Relaxed structures from a DFT study of these cases:
- an O vacancy with added H near the interface of Hf0.5Zr0.5O2/SiO2 on Si(001)
- an O vacancy near the interface of Hf0.5Zr0.5O2/SiO2 on Si(001)

They can include metastable forms and reference structures, such as a clean host or a free molecule. Learned potentials proposed many of the starting structures, and made any amorphous part.

A periodic cell (H5Hf17O129Si122Zr16, charge +3), relaxed in r2SCAN:
289
Lattice="10.8885 0 0 0 10.8885 0 1.0861 -0.355 38.0228" pbc="T T T"
O 2.845 2.735 0.097
O 8.318 8.107 0.171
Si 4.023 3.858 0.281
Si 9.451 9.272 0.28
Si 1.592 1.732 0.405
Si 2.001 7.06 0.404
Si 4.1 9.39 0.417
Si 7.203 6.969 0.5
Si 7.505 1.8 0.577
Si 9.175 3.579 0.6
Si 2.824 0.056 1.615
Si 0.234 8.155 1.563
Si 8.472 0.021 1.729
Si 5.663 2.784 1.654
Si 3.025 5.462 1.732
Si 5.63 8.196 1.743
Si 0.1 2.766 1.844
Si 8.31 5.386 1.803
Si 4.262 1.384 2.981
Si 9.777 6.797 3.009
Si 1.526 9.543 3.008
Si 1.553 4.157 3.075
Si 4.342 6.808 3.133
Si 7.024 9.572 3.056
Si 9.781 1.302 3.196
Si 6.919 4.108 3.16
Si 5.621 0.033 4.395
Si 2.922 2.742 4.391
Si 8.343 2.712 4.448
Si 2.908 8.195 4.395
Si 8.396 8.169 4.386
Si 0.208 5.492 4.454
Si 5.641 5.471 4.545
Si 0.25 10.845 4.507
Si 1.599 1.378 5.804
Si 6.975 1.37 5.791
Si 4.246 4.088 5.814
Si 9.723 4.097 5.788
Si 7.05 6.84 5.82
Si 1.563 6.852 5.792
Si 4.277 9.549 5.775
Si 9.729 9.504 5.808
Si 8.354 0.005 7.129
Si 2.943 0.022 7.18
Si 0.204 2.734 7.151
Si 5.631 2.737 7.157
Si 2.901 5.478 7.151
Si 8.384 5.455 7.185
Si 5.652 8.198 7.155
Si 11.09 8.168 7.182
Si 4.304 1.389 8.541
Si 9.708 1.366 8.497
Si 1.551 4.122 8.508
Si 6.993 4.087 8.523
Si 4.282 6.817 8.508
Si 1.562 9.538 8.526
Si 7.017 9.558 8.518
Si 9.74 6.815 8.554
Si 5.686 0.038 9.89
Si 11.048 -0.006 9.864
Si 8.345 2.71 9.885
Si 2.938 2.789 9.861
Si 11.089 5.446 9.911
Si 5.632 5.452 9.882
Si 2.94 8.184 9.886
Si 8.366 8.194 9.891
Si 1.546 1.399 11.118
Si 9.685 4.083 11.234
Si 1.571 6.822 11.248
Si 6.983 6.832 11.22
Si 4.342 9.553 11.217
Si 7.019 1.365 11.319
Si 4.296 4.109 11.295
Si 9.695 9.549 11.297
Si 2.951 0.095 12.437
Si 11.063 2.674 12.515
Si 2.945 5.512 12.641
Si 8.32 5.474 12.579
Si 5.69 8.202 12.632
Si 11.092 8.175 12.609
Si 8.325 -0.026 12.739
Si 5.659 2.737 12.682
Si 1.531 4.061 13.82
Si 1.652 9.604 13.777
Si 4.275 1.316 13.965
Si 9.769 1.332 14.004
Si 6.986 4.154 14.036
Si 9.702 6.809 13.951
Si 4.266 6.935 14.024
Si 6.997 9.484 14.187
Si 2.628 2.494 15.137
Si 10.888 5.2 15.14
Si 0.555 0.167 15.22
Si 8.683 3.013 15.21
Si 3.299 8.759 15.206
Si 5.825 5.8 15.332
Si 5.091 10.401 15.267
Si 8.219 7.831 15.488
O 1.553 1.379 15.663
O 9.784 4.115 15.8
O 7.037 6.764 15.887
H 0.714 5.874 16.253
O 8.02 2.274 16.535
O 3.057 3.185 16.561
H 5.347 -0.071 16.679
O 4.975 5.429 16.698
O 2.535 8.565 16.688
O 11.278 10.244 16.657
O 8.969 8.1 16.964
Si 1.406 9.34 17.553
Si 7.646 2.783 17.996
Si 2.456 3.358 18.04
O 6.286 3.643 18.037
O 0.915 3.958 18.018
Si 5.103 4.746 18.131
Si 9.844 7.608 18.223
O 9.994 5.99 18.273
O 11.314 8.272 18.307
O 8.955 3.62 18.577
Si 10.39 4.463 18.642
O 3.645 4.281 18.712
O 2.215 10.21 18.682
O 2.405 1.976 18.864
O 7.287 1.581 18.992
O 5.714 5.762 19.273
Si 2.041 0.619 19.633
O 9.081 8.048 19.65
O 11.335 0.632 19.994
H 8.132 4.334 19.972
O 6.289 10.182 19.96
O 8.829 -0.041 20.205
Si 7.304 0.554 20.203
O 10.657 4.405 20.254
Si 6.276 5.447 20.738
O 7.839 4.809 20.789
Si 10.187 0.23 21.001
O 2.859 0.558 21.035
Si 9.142 8.426 21.196
Hf 5.838 8.957 21.38
O 5.33 4.353 21.494
O 6.444 6.872 21.481
O 10.351 9.514 21.625
O 7.077 1.196 21.661
O 3.187 5.816 21.705
O 4.02 8.309 21.834
Zr 9.957 5.038 21.907
O 7.811 8.901 22.048
O 9.445 7.053 22.077
Si 3.909 4.464 22.245
O 1.433 7.728 22.194
O 10.194 1.142 22.299
O 2.929 3.182 22.276
Si 2.939 7.251 22.4
O 5.185 10.464 22.653
Hf 3.204 1.113 22.895
O 11.454 4.924 23.15
Zr 7.649 6.917 23.42
Zr 0.707 9.165 23.402
O 2.461 10.004 23.46
Hf 6.559 0.96 23.583
O 1.497 1.821 23.743
O 4.939 2.087 23.666
O 8.944 5.046 23.85
O 6.555 5.244 23.776
O 3.867 4.735 23.884
O 8.397 2.177 23.983
O 5.872 7.777 24.049
O 3.318 7.318 24.068
Hf 10.374 1.624 24.231
Hf 1.931 3.827 24.249
Zr 4.413 9.328 24.258
O 10.62 10.597 24.723
O 11.497 7.771 24.809
O 8.823 7.513 24.927
O 6.306 10.217 24.88
Zr 7.518 3.754 24.986
Zr 10.47 5.928 24.999
Hf 5.072 6.037 24.99
O 3.762 0.398 25.133
O 11.003 3.327 25.315
O 6.624 1.736 25.61
O 1.507 5.496 25.567
O 5.629 4.137 25.824
O 2.748 3.013 25.931
Zr 4.655 2.299 26.023
Hf 2.228 7.344 26.12
O 3.752 8.815 26.15
O 6.758 6.306 26.324
O 3.85 6.099 26.571
O 8.65 9.751 26.599
O 1.45 0.832 26.85
O 9.808 5.98 26.796
Zr 6.817 10.628 26.81
O 9.928 1.531 26.885
O 8.042 3.787 26.89
Hf 8.307 7.622 26.938
O 1.264 9.146 26.926
Hf 10.53 10.466 26.872
Zr 3.009 10.509 27.024
Hf 0.982 2.781 27.26
O 4.818 0.707 27.433
O 6.542 8.769 27.636
Zr 6.514 4.893 27.875
O 5.052 3.313 28.097
O 1.969 6.958 28.144
O 7.387 1.069 28.232
O 9.931 7.927 28.202
O 10.418 3.93 28.285
Hf 8.896 2.499 28.402
O 2.35 3.775 28.376
Zr 3.336 5.544 28.598
O 7.981 6.174 28.619
O 5.241 6.301 28.922
O 10.594 10.398 28.897
Hf 9.913 5.841 28.954
O 2.736 9.773 28.985
Zr 11.684 8.532 29.102
Zr 5.698 1.761 29.3
O 0.95 1.888 29.341
O 7.322 3.456 29.411
Hf 5.799 8.271 29.487
O 5.486 10.445 29.764
O 3.77 1.493 29.909
O 11.137 6.892 30.206
O 9.292 1.912 30.291
Hf 2.383 2.938 30.298
O 2.999 5.035 30.457
O 7.397 8.154 30.472
Hf 3.666 10.365 30.616
Zr 10.888 0.528 30.681
O 9.538 4.711 30.815
O 4.4 8.436 30.922
O 11.686 9.372 30.984
O 5.818 2.572 31.281
Zr 7.913 3.275 31.486
O 1.981 0.877 31.633
O 1.031 3.689 31.67
Si 10.573 4.506 32.044
Si 7.726 8.384 32.045
O 7.064 4.97 32.133
O 3.46 3.315 32.184
O 2.399 7.199 32.333
O 9.181 7.8 32.285
Hf 11.17 7.857 32.29
O 9.883 0.181 32.371
O 7.508 9.945 32.36
O 7.754 1.695 32.642
Si 4.834 2.586 32.596
Zr 2.521 5.162 32.602
O 11.231 5.799 32.732
O 3.189 9.826 32.721
O 4.301 1.063 32.885
O 6.492 7.606 32.858
Si 8.394 0.262 33.009
Si 2.761 0.477 33.048
O 4.725 5.947 33.041
O 9.74 3.582 33.115
Hf 4.054 7.945 33.064
Si 6.376 5.948 33.198
O 5.446 3.304 33.914
O 11.174 8.752 34.027
O 1.936 0.783 34.355
O 2.442 5.22 34.533
O 8.227 0.084 34.615
O 7.194 5.828 34.588
Si 9.974 3.435 34.802
O 3.402 7.631 34.89
O 11.504 2.876 35.099
O 8.762 2.515 35.293
O 9.644 4.92 35.326
O 9.248 7.474 35.308
O 3.48 2.544 35.356
Si 1.953 1.953 35.508
Si 5.106 2.805 35.465
Si 10.731 8.164 35.472
O 6.183 1.572 35.598
Si 8.491 6.061 35.566
Si 2.431 6.481 35.565
Si 7.794 1.252 35.656
O 11.808 6.999 35.789
O 5.429 3.826 36.685
O 10.8 9.245 36.696
O 1.867 1.267 36.963
O 2.855 5.913 37.01
O 8.166 0.798 37.14
O 7.877 5.986 37.058
H 5.829 9.603 37.222
H 10.724 3.632 37.277
O 4.1 7.9 37.958

A periodic cell (H5Hf17O129Si122Zr16, charge +2, net moment 1 μB), relaxed in r2SCAN:
289
Lattice="10.8885 0 0 0 10.8885 0 1.0861 -0.355 38.0228" pbc="T T T"
O 2.867 2.721 0.097
O 8.335 8.099 0.179
Si 4.036 3.853 0.293
Si 9.464 9.268 0.296
Si 1.602 1.731 0.401
Si 2.011 7.05 0.403
Si 4.115 9.379 0.432
Si 7.212 6.966 0.506
Si 7.514 1.798 0.583
Si 9.185 3.569 0.612
Si 2.828 0.044 1.614
Si 0.245 8.139 1.565
Si 8.474 0.01 1.731
Si 5.672 2.77 1.662
Si 3.028 5.448 1.733
Si 0.111 2.748 1.85
Si 8.312 5.373 1.805
Si 5.64 8.181 1.755
Si 4.272 1.362 2.987
Si 9.789 6.775 3.014
Si 1.54 9.52 3.013
Si 1.565 4.135 3.084
Si 4.351 6.783 3.14
Si 7.037 9.552 3.068
Si 9.793 1.278 3.2
Si 6.933 4.086 3.17
Si 5.628 0.004 4.399
Si 2.931 2.714 4.394
Si 8.407 8.142 4.389
Si 2.918 8.166 4.398
Si 8.354 2.683 4.451
Si 0.216 5.464 4.457
Si 0.258 10.815 4.508
Si 5.649 5.442 4.551
Si 1.61 1.343 5.808
Si 6.987 1.334 5.797
Si 4.257 4.052 5.821
Si 9.737 4.061 5.794
Si 1.575 6.817 5.798
Si 7.062 6.807 5.825
Si 4.289 9.513 5.783
Si 9.741 9.469 5.814
Si 8.363 -0.038 7.133
Si 2.952 -0.018 7.181
Si 0.214 2.692 7.154
Si 5.641 2.695 7.159
Si 2.911 5.437 7.155
Si 8.394 5.414 7.185
Si 0.211 8.125 7.184
Si 5.662 8.156 7.159
Si 4.319 1.338 8.546
Si 9.72 1.318 8.501
Si 7.005 4.04 8.525
Si 1.565 4.074 8.516
Si 4.296 6.769 8.516
Si 1.573 9.491 8.528
Si 7.03 9.508 8.527
Si 9.751 6.766 8.558
Si 11.057 -0.062 9.863
Si 5.695 -0.018 9.896
Si 2.954 2.735 9.863
Si 8.349 2.655 9.882
Si 5.645 5.397 9.887
Si 11.096 5.392 9.912
Si 2.95 8.134 9.886
Si 8.373 8.134 9.898
Si 1.563 1.337 11.116
Si 9.691 4.021 11.232
Si 1.583 6.766 11.245
Si 6.998 6.764 11.237
Si 4.354 9.492 11.227
Si 7.028 1.307 11.325
Si 4.319 4.046 11.302
Si 9.705 9.49 11.299
Si 2.964 0.035 12.444
Si 11.066 2.603 12.496
Si 2.958 5.447 12.629
Si 8.33 5.392 12.595
Si 5.694 8.129 12.642
Si 11.102 8.114 12.606
Si 8.331 -0.091 12.74
Si 5.673 2.669 12.701
Si 1.536 3.991 13.786
Si 1.668 9.536 13.778
Si 9.723 6.737 13.947
Si 4.28 1.25 13.988
Si 9.79 1.257 13.995
Si 4.274 6.845 14.035
Si 7.012 4.061 14.075
Si 6.999 9.418 14.19
Si 2.616 2.442 15.129
Si 10.924 5.132 15.134
Si 0.571 0.096 15.222
Si 8.737 2.922 15.239
Si 3.293 8.662 15.21
Si 5.832 5.707 15.349
Si 5.084 10.317 15.282
Si 8.225 7.751 15.463
O 1.56 1.317 15.675
O 9.841 4.036 15.793
O 7.038 6.696 15.861
H 0.777 5.775 16.248
O 3.003 3.214 16.525
O 8.178 2.166 16.593
O 5.018 5.354 16.742
O 2.49 8.431 16.67
O 11.278 10.162 16.653
H 5.346 10.73 16.695
O 8.978 7.981 16.937
Si 1.372 9.216 17.542
O 6.506 3.636 17.951
Si 7.813 2.709 18.053
Si 2.555 3.284 18.058
Si 5.259 4.644 18.154
O 10.034 5.846 18.232
Si 9.81 7.458 18.209
O 1.066 3.976 18.273
O 11.258 8.181 18.316
O 2.43 1.827 18.729
O 9.193 3.383 18.666
O 3.827 4.075 18.73
Si 10.459 4.388 18.748
O 2.211 10.065 18.669
O 7.281 1.521 18.994
O 5.841 5.63 19.317
Si 2.079 0.512 19.566
O 8.963 7.763 19.601
O 6.329 10.094 19.95
O 11.393 0.538 20.017
O 8.893 -0.125 20.075
Si 7.372 0.444 20.153
O 10.671 4.478 20.441
H 0.666 4.762 20.719
Si 6.334 5.305 20.817
Si 10.25 -0.132 20.887
O 2.956 0.538 20.929
O 7.764 4.597 21.113
Si 9.153 8.06 21.161
O 10.417 9.13 21.305
Hf 5.867 8.862 21.37
O 5.231 4.304 21.496
O 6.368 6.794 21.494
O 7.232 1.087 21.629
O 3.092 5.838 21.737
O 4.002 8.32 21.87
O 7.862 8.748 21.972
O 9.384 6.778 22.135
O 2.83 3.226 22.222
Zr 9.399 4.217 22.247
Si 3.841 4.483 22.246
O 1.393 7.755 22.308
O 10.364 0.359 22.424
Si 2.895 7.285 22.444
O 5.249 10.431 22.606
Hf 3.147 1.119 22.788
O 11.192 4.816 23.161
Zr 11.492 9.358 23.297
O 2.422 10.065 23.331
Zr 7.602 6.86 23.377
Hf 6.55 0.944 23.479
O 4.903 2.058 23.54
O 1.466 1.826 23.623
O 8.552 2.554 23.658
O 6.453 5.201 23.796
O 3.812 4.712 23.893
O 8.818 5.131 24.045
O 5.847 7.798 24.021
Hf 10.413 1.638 24.098
O 3.319 7.333 24.093
Hf 1.797 3.89 24.183
Zr 4.382 9.339 24.203
O 10.681 -0.202 24.848
Zr 10.473 6.194 24.756
O 8.763 7.674 24.821
O 11.487 8.007 24.811
O 6.254 10.295 24.882
O 3.705 0.407 25.032
Hf 5.026 6.056 24.991
Zr 7.476 3.825 25.07
O 11.037 3.174 25.33
O 6.749 1.826 25.387
O 1.439 5.6 25.405
Zr 4.57 2.304 25.704
O 2.726 3.04 25.856
O 5.559 4.122 25.914
Hf 2.186 7.408 26.124
O 3.743 8.873 26.119
O 6.763 6.342 26.287
O 3.8 6.149 26.555
O 9.838 6.115 26.619
O 8.644 9.863 26.571
Zr 6.835 -0.166 26.797
Hf 8.34 7.703 26.841
O 1.487 0.859 26.916
Hf 10.549 10.495 26.916
O 8.01 3.858 26.958
O 1.327 9.213 26.981
Zr 3.048 10.572 27.03
O 9.942 1.545 27.056
Hf 0.965 2.794 27.247
O 4.792 0.983 27.299
O 6.555 8.874 27.586
Zr 6.546 5.044 27.959
O 1.915 6.931 28.117
O 10 8.046 28.078
O 7.313 1.253 28.173
O 10.425 4.02 28.227
O 2.319 3.819 28.342
Hf 8.913 2.596 28.45
O 4.955 3.774 28.472
Zr 3.412 5.539 28.577
O 8.067 6.297 28.577
Hf 9.998 5.95 28.825
O 5.256 6.504 28.896
O 2.801 9.819 28.988
O 10.632 10.429 28.96
Zr 0.856 8.598 29.104
Zr 5.657 1.996 29.256
O 0.92 1.966 29.381
O 7.34 3.568 29.452
Hf 5.818 8.43 29.463
O 5.472 10.569 29.657
O 3.765 1.59 29.882
O 11.091 7.001 30.185
O 9.275 1.954 30.323
Hf 2.371 3.029 30.273
O 2.916 5.148 30.428
O 7.419 8.26 30.446
Hf 3.698 10.469 30.616
Zr 10.909 0.579 30.703
O 9.581 4.761 30.772
O 4.471 8.576 30.959
O 11.768 9.437 31.003
O 5.858 2.604 31.29
Zr 7.947 3.337 31.505
O 2.004 0.948 31.635
O 1.057 3.741 31.706
Si 10.594 4.578 32.017
Si 7.732 8.472 32.023
O 3.514 3.424 32.125
O 7.082 5.038 32.13
O 2.423 7.281 32.321
O 9.192 7.91 32.284
Hf 11.179 7.937 32.282
O 7.49 10.03 32.348
O 9.892 0.212 32.385
Si 4.854 2.664 32.585
Zr 2.54 5.241 32.579
O 7.788 1.772 32.688
O 11.248 5.88 32.697
O 3.213 9.904 32.742
O 6.517 7.677 32.844
O 4.301 1.153 32.884
Si 8.401 0.32 33.014
O 4.744 6.024 33.027
Si 2.771 0.547 33.05
O 9.755 3.666 33.106
Hf 4.069 8.024 33.064
Si 6.394 6.023 33.184
O 5.449 3.372 33.918
O 11.194 8.796 34.041
O 1.936 0.847 34.353
O 2.453 5.272 34.513
O 8.238 0.117 34.619
O 7.2 5.894 34.583
Si 9.987 3.49 34.792
O 3.417 7.68 34.894
O 11.517 2.937 35.103
O 8.789 2.553 35.288
O 9.649 4.966 35.33
O 9.261 7.517 35.317
O 3.49 2.594 35.361
Si 1.961 2.008 35.511
Si 5.117 2.851 35.462
Si 10.748 8.198 35.479
Si 7.811 1.295 35.649
O 6.2 1.621 35.581
Si 8.496 6.108 35.566
Si 2.448 6.522 35.558
O 11.824 7.033 35.796
O 5.441 3.848 36.703
O 10.812 9.265 36.717
O 1.874 1.304 36.958
O 2.87 5.926 36.996
O 8.172 0.832 37.132
O 7.878 6.011 37.055
H 5.853 9.591 37.24
H 10.731 3.619 37.287
O 4.118 7.889 37.968

A periodic cell (H5Hf17O129Si122Zr16, charge +2, net moment 1 μB), relaxed in r2SCAN:
289
Lattice="10.8885 0 0 0 10.8885 0 1.0861 -0.355 38.0228" pbc="T T T"
O 2.856 2.726 0.104
O 8.322 8.103 0.184
Si 4.027 3.855 0.298
Si 9.455 9.268 0.3
Si 1.595 1.731 0.409
Si 2 7.049 0.408
Si 4.101 9.379 0.427
Si 7.203 6.967 0.512
Si 7.506 1.796 0.587
Si 9.175 3.569 0.612
Si 2.82 0.045 1.613
Si 0.235 8.14 1.566
Si 8.467 0.012 1.735
Si 5.663 2.772 1.661
Si 3.02 5.451 1.737
Si 0.1 2.751 1.85
Si 8.304 5.375 1.806
Si 5.628 8.184 1.752
Si 4.261 1.365 2.983
Si 9.777 6.779 3.013
Si 1.528 9.524 3.01
Si 1.552 4.14 3.082
Si 4.34 6.79 3.139
Si 7.023 9.556 3.064
Si 9.782 1.284 3.2
Si 6.921 4.091 3.167
Si 5.615 0.009 4.395
Si 2.918 2.719 4.388
Si 8.341 2.689 4.447
Si 8.393 8.146 4.383
Si 2.905 8.172 4.394
Si 5.637 5.448 4.545
Si 0.203 5.469 4.454
Si 0.247 10.82 4.504
Si 6.972 1.343 5.789
Si 1.597 1.35 5.802
Si 4.243 4.059 5.813
Si 9.722 4.069 5.788
Si 1.561 6.825 5.791
Si 7.048 6.814 5.818
Si 4.274 9.521 5.776
Si 9.726 9.476 5.806
Si 8.348 -0.029 7.121
Si 5.625 2.704 7.15
Si 11.088 2.7 7.144
Si 2.895 5.444 7.143
Si 5.647 8.164 7.149
Si 2.937 -0.01 7.174
Si 8.379 5.423 7.178
Si 11.084 8.134 7.175
Si 9.704 1.327 8.488
Si 4.301 1.35 8.535
Si 1.548 4.084 8.503
Si 6.989 4.05 8.515
Si 4.278 6.778 8.501
Si 9.735 6.777 8.548
Si 1.556 9.5 8.518
Si 7.014 9.52 8.513
Si 2.933 2.746 9.849
Si 11.04 -0.051 9.851
Si 5.678 -0.006 9.88
Si 8.336 2.666 9.868
Si 5.625 5.408 9.871
Si 11.081 5.403 9.899
Si 2.933 8.141 9.871
Si 8.357 8.149 9.882
Si 1.542 1.349 11.103
Si 9.677 4.032 11.218
Si 1.565 6.777 11.233
Si 6.976 6.782 11.212
Si 4.334 9.503 11.205
Si 7.014 1.319 11.306
Si 4.294 4.061 11.284
Si 9.688 9.502 11.286
Si 2.942 0.04 12.422
Si 11.051 2.617 12.491
Si 8.31 5.413 12.562
Si 2.937 5.461 12.621
Si 5.675 8.147 12.618
Si 11.084 8.125 12.592
Si 8.315 -0.077 12.724
Si 5.652 2.683 12.67
Si 1.522 4.002 13.787
Si 1.645 9.55 13.765
Si 4.268 1.255 13.949
Si 9.697 6.747 13.925
Si 9.766 1.273 13.986
Si 6.984 4.09 14.029
Si 4.255 6.872 14.014
Si 6.981 9.431 14.167
Si 2.62 2.441 15.105
Si 10.889 5.139 15.113
Si 0.551 0.112 15.208
Si 8.686 2.947 15.197
Si 3.279 8.689 15.197
Si 5.816 5.732 15.317
Si 5.073 10.337 15.259
Si 8.205 7.771 15.442
O 1.547 1.331 15.645
O 9.791 4.051 15.773
O 7.025 6.708 15.855
H 0.74 5.806 16.212
O 8.047 2.196 16.528
O 3.057 3.15 16.517
O 11.274 10.194 16.648
H 5.335 -0.128 16.668
O 4.984 5.361 16.692
O 2.492 8.472 16.665
O 8.965 8.039 16.905
Si 1.377 9.26 17.54
Si 7.67 2.701 17.991
Si 2.468 3.286 18.004
O 6.307 3.56 18.002
O 0.928 3.877 18.011
Si 5.124 4.66 18.119
O 10.013 5.892 18.147
Si 9.81 7.501 18.165
O 11.256 8.219 18.299
O 8.978 3.537 18.575
Si 10.404 4.399 18.625
O 3.666 4.184 18.692
O 2.216 10.109 18.665
O 2.412 1.875 18.776
O 7.296 1.501 18.985
O 5.739 5.667 19.262
Si 2.062 0.542 19.588
O 8.967 7.816 19.569
O 11.359 0.551 19.973
H 8.131 4.264 19.973
O 6.326 10.11 19.999
O 8.867 -0.096 20.185
Si 7.345 0.483 20.208
O 10.667 4.418 20.235
Si 6.28 5.362 20.738
O 7.812 4.668 20.814
Si 10.266 -0.093 20.92
O 2.903 0.543 20.975
Si 9.151 8.13 21.123
O 10.428 9.16 21.331
Hf 5.886 8.882 21.427
O 5.299 4.308 21.497
O 6.435 6.788 21.477
O 7.149 1.148 21.66
O 3.193 5.849 21.737
O 4.035 8.319 21.869
Zr 9.982 4.691 21.995
O 9.386 6.788 22.042
O 7.893 8.754 22.007
O 2.906 3.205 22.252
Si 3.891 4.478 22.254
O 1.446 7.784 22.287
O 10.465 0.41 22.437
Si 2.937 7.279 22.449
O 5.256 10.434 22.656
Hf 3.205 1.117 22.836
O 11.499 5.051 23.161
Zr 11.545 9.335 23.333
Zr 7.667 6.847 23.415
O 2.472 10.051 23.404
Hf 6.601 0.938 23.576
O 4.954 2.069 23.631
O 1.54 1.833 23.704
O 6.556 5.189 23.792
O 8.428 2.124 23.944
O 3.869 4.715 23.901
O 8.956 5.048 23.951
O 5.894 7.778 23.992
Hf 10.409 1.644 24.121
O 3.353 7.327 24.106
Hf 1.892 3.852 24.244
Zr 4.421 9.336 24.252
O 11.521 7.926 24.815
O 10.726 -0.211 24.86
Zr 10.499 6.1 24.927
O 8.822 7.603 24.871
O 6.302 10.24 24.918
Zr 7.55 3.741 25.029
Hf 5.083 6.04 24.993
O 3.755 0.413 25.099
O 11.03 3.25 25.307
O 6.655 1.772 25.574
O 1.477 5.556 25.568
Zr 4.62 2.297 25.828
O 2.75 3.063 25.925
O 5.64 4.136 25.876
Hf 2.235 7.393 26.14
O 3.777 8.864 26.158
O 6.778 6.368 26.299
O 3.865 6.134 26.561
O 8.667 9.841 26.61
O 9.821 6.07 26.738
Zr 6.847 -0.18 26.837
O 1.501 0.876 26.93
O 8.05 3.836 26.922
Hf 8.339 7.696 26.906
Hf 10.569 10.513 26.922
O 9.964 1.566 27.042
O 1.321 9.199 26.987
Zr 3.047 10.559 27.056
Hf 0.968 2.813 27.262
O 4.793 0.909 27.391
O 6.574 8.845 27.631
Zr 6.548 5.003 27.907
O 7.347 1.205 28.235
O 2.001 6.966 28.155
O 9.988 8.005 28.158
O 10.425 4.009 28.28
O 4.976 3.662 28.35
O 2.314 3.812 28.384
Hf 8.919 2.578 28.464
Zr 3.418 5.525 28.586
O 8.028 6.276 28.606
Hf 9.956 5.923 28.915
O 5.272 6.436 28.916
O 2.79 9.82 29.014
O 10.636 10.421 28.964
Zr 0.858 8.577 29.121
Zr 5.668 1.953 29.275
O 0.925 1.948 29.395
O 7.339 3.556 29.443
Hf 5.82 8.372 29.487
O 5.489 10.53 29.707
O 3.777 1.571 29.92
O 11.131 6.963 30.216
O 9.285 1.96 30.342
Hf 2.375 3.002 30.3
O 2.987 5.107 30.452
O 7.418 8.221 30.474
Hf 3.713 10.443 30.635
Zr 10.912 0.564 30.712
O 9.56 4.768 30.811
O 4.46 8.532 30.968
O 11.748 9.419 31.017
O 5.843 2.62 31.299
Zr 7.934 3.325 31.512
O 2 0.931 31.653
O 1.048 3.751 31.7
Si 10.585 4.571 32.047
Si 7.733 8.45 32.047
O 7.083 5.028 32.145
O 3.484 3.386 32.177
O 2.418 7.263 32.337
O 9.193 7.885 32.303
Hf 11.181 7.921 32.301
O 9.886 0.208 32.394
O 7.492 10.01 32.361
Si 4.847 2.648 32.602
Zr 2.535 5.225 32.59
O 7.77 1.755 32.687
O 11.24 5.865 32.737
O 3.215 9.884 32.754
O 4.312 1.127 32.893
O 6.514 7.663 32.871
Si 8.396 0.308 33.02
O 4.742 6.004 33.044
Si 2.776 0.529 33.062
O 9.752 3.643 33.123
Hf 4.069 8.003 33.077
Si 6.391 6.006 33.202
O 5.452 3.357 33.93
O 11.192 8.792 34.053
O 1.942 0.829 34.366
O 2.454 5.256 34.525
O 8.23 0.109 34.625
O 7.199 5.874 34.599
Si 9.983 3.474 34.807
O 3.415 7.665 34.907
O 11.514 2.92 35.111
O 8.781 2.541 35.301
O 9.648 4.953 35.343
O 9.259 7.505 35.325
O 3.488 2.583 35.371
Si 1.96 1.995 35.518
Si 5.114 2.842 35.474
Si 10.745 8.189 35.488
O 6.193 1.61 35.599
Si 8.496 6.095 35.577
Si 2.444 6.507 35.566
Si 7.803 1.283 35.659
O 11.82 7.023 35.803
O 5.435 3.846 36.709
O 10.807 9.259 36.722
O 1.868 1.294 36.967
O 2.861 5.914 37.007
O 8.168 0.817 37.141
O 7.874 6.003 37.064
H 5.836 9.588 37.232
H 10.723 3.619 37.287
O 4.103 7.889 37.968
